{"formula": "triclinic ZrFe3Co3Ga6", "sg": "P-1, No. 2", "xc": "r2SCAN+DMFT at 600 K with a fixed double counting", "magnetic-ion contribution to the states at the poorer edge of the DMFT gap (0 if there is no gap or a wide band sets it) [%]": 0.00, "DMFT lasting moment m averaged over the Fe sites [μB]": 1.62}